Computed values

According to DFT-HSE06, Au$_3$Hf$_2$Mg (P4/mmm, No. 123) (7.5 GPa) has a min. optical phonon freq. at Γ (imag. as negative) of 59.26 cm^-1.